rock-salt PbTe by GW (G0W0@PBEsol) -> calculated band gap 0.97 eV; vs experiment: band gap 0.3 eV (rock-salt)
Rh3CoO6 (Amm2) by PBE+U -> magnetic moment 0.26 μB per atom
trigonal TiSiC2 (P3m1, trigonal) by PW91 -> electron effective mass 0.91 electron masses
trigonal MnFeCo (P3m1, trigonal), +2.4% uniaxial strain along [11-20] by vdW-DF-cx (remark: doubtful) -> density of states within about 0.2 eV of the Fermi level 1.415 states/eV per atom, mean Fermi velocity 2.851 10⁵ m/s, spin polarisation near the Fermi level -4.70 %, largest spin moment on one atom 0.796 μB
hexagonal GaBNAs (P-6m2, hexagonal) by LDA -> volume 16.5 Å³ per atom
ordered SnS0.5Se0.5, 2D sheet by PET-OMAD-S (machine-learned potential) (remark: without LO-TO splitting) -> highest zone-center phonon 265 cm⁻¹
orthorhombic Ta3CN2 (Amm2, orthorhombic), -3.6% biaxial strain in the (001) plane, other dimensions held by PET-OMat-S (machine-learned potential) -> energy relative to the unstrained cell 76.36 meV/atom, mean in-plane stress, positive in tension -31.41 GPa
trigonal PbSiGe2 (P3m1, trigonal), -0.8% uniaxial strain along [1-100] by PBEsol -> mean transverse strain 0.209 %
AgP2 (P21/c), -2% biaxial strain in the (001) plane by HSE06@PBE -> calculated smallest direct gap 1.453 eV
orthorhombic PbZrO3 (Amm2, orthorhombic), at 1.5 GPa by PBEsol -> lowest optical phonon at the zone centre (negative if imaginary) -70.67 cm⁻¹
rhombohedral Hg2Zn3S3Se2 (R3m, rhombohedral) by Stillinger-Weber (force field) (remark: without LO-TO splitting) -> highest zone-center phonon 447 cm⁻¹
Th2Cu (I4/mcm) by PBEsol -> lowest optical phonon at the zone centre (negative if imaginary) 35.65 cm⁻¹
orthorhombic KScTi2O6 (Amm2, orthorhombic) by PBE (remark: doubtful: it includes the strain energy of another functional's geometry) -> formation energy -2.86 eV per atom
Au2TiMoO6 (P4/mmm) by PBE -> density 8.692 g/cm³, mean distance to the nearest neighbour 2.068 Å, lattice constant a 3.916 Å, lattice constant c 7.894 Å, mean distance from the Au site to its 4 nearest neighbours 2.600 Å
TaNbV2O10 (Pm) by LDA -> electron effective mass 0.96 electron masses
hexagonal ordered Sn0.5Ge0.5 (P63mc, hexagonal) by r2SCAN -> volume 28.8 Å³ per atom
ZrTiSn2S8 (C2/m), -1.2% biaxial strain in the (001) plane by PET-OMAD-S (machine-learned potential) -> energy relative to the unstrained cell 1.952 meV/atom, mean in-plane stress, positive in tension -1.221 GPa
hexagonal AgHgN (P-6m2, hexagonal) by SevenNet-l3i5 (machine-learned potential) (remark: doubtful: the cell is unstable against strain in DFT) -> elastic constant C44 11.47 GPa
MgZn4O5 (R3m), -1.5% biaxial strain in the (0001) plane by rigid-ion Morse (force field) -> energy relative to the unstrained cell 4.111 meV/atom, mean in-plane stress, positive in tension -3.815 GPa
trigonal ordered AlP0.5As0.5 (P3m1, trigonal), +2.4% shear strain between [1-100] and [0001] by mBJ -> hole mass (harmonic mean over directions) 0.400 m_e
cubic Ba2NdIn (Fm-3m, cubic) by MACE-MPA-0 (machine-learned potential) -> volume 39.9 Å³ per atom
trigonal Mo2WS9 (P-3m1, trigonal) by PET-MAD-S 1.6 (machine-learned potential) -> volume 25.4 Å³ per atom
calcite-type GaBO3, +2.4% biaxial strain in the (0001) plane by r2SCAN (remark: doubtful) -> hole mass (harmonic mean over directions) 1.512 m_e
trigonal SnPt2Te6 (P-3m1, trigonal) by PBE+D3(BJ) -> volume 26.0 Å³ per atom
monoclinic PbGeSi4N8 (Pm, monoclinic) by PBE -> transverse speed of sound in a polycrystal 3.823 km/s, elastic Debye temperature 553.5 K
orthorhombic MgZn2Se3 (Imm2, orthorhombic), +3% uniaxial strain along [001] by WC -> electron effective mass 0.12 electron masses
CdSc2S4 thiospinel by LDA -> hole mass (harmonic mean over directions) 0.382 m_e
hexagonal ordered W0.5Mo0.5O2 (P-6m2, hexagonal), -3% biaxial strain in the (0001) plane by PBEsol -> electron effective mass 0.68 electron masses
trigonal InAl2As3 (P3m1, trigonal) by r2SCAN -> shear modulus (Hill average) 38.55 GPa, Young's modulus (Hill average) 97.52 GPa, elastic constant C11 127.1 GPa, elastic constant C12 42.96 GPa, elastic constant C13 35.60 GPa
tetragonal NaTaSO2 (P4/mmm, tetragonal), +2% biaxial strain in the (110) plane by PW91 -> calculated smallest direct gap 1.203 eV
ZnAl2O4 spinel (Fd-3m), -1.6% biaxial strain in the (001) plane by PBE (remark: doubtful: the differences between the cells may be largely numerical noise or rounding) -> electron effective mass 0.34 electron masses
rhombohedral Nb2Si3C5 (R3m, rhombohedral) by PBE (remark: doubtful: it includes the strain energy of another functional's geometry) -> formation energy -0.04 eV per atom